DFT results

Task: estimate the HSE06 hybrid DFT result for the Si-vacancy pair (SiB–VB) in c-BN (charge +1, spin 3/2, about Cs symmetry, nucleus: B with 4 N at 1.52 to 1.57 Å, 4.13 Å from the atom with the most spin, mean of 2 alike) (remark: in a test radical the isotropic part was over 25% off the all-electron value).
Answer: principal ¹¹B hyperfine coupling constant of smallest magnitude -4.51 MHz, intermediate-magnitude principal value of the ¹¹B hyperfine tensor -7.48 MHz, largest-magnitude principal value of A(¹¹B) -8.19 MHz and core-polarization correction to the ¹¹B Fermi-contact hyperfine coupling 0.58 MHz

Task: estimate the HSE06 hybrid DFT result for B on C's site next to interstitial C in C (Fd-3m) (charge 0, spin 1/2, about Cs symmetry, nucleus: B with 5 C at 1.54 to 1.89 Å, part of the defect, 1.54 Å from the atom with the most spin) (remark: in a test radical the isotropic part was over 25% off the all-electron value).
Answer: principal ¹¹B hyperfine coupling constant of smallest magnitude -12.2 MHz, intermediate-magnitude principal value of the ¹¹B hyperfine tensor -16.8 MHz, largest-magnitude principal value of A(¹¹B) -20.5 MHz and core-polarization correction to the ¹¹B Fermi-contact hyperfine coupling 0.36 MHz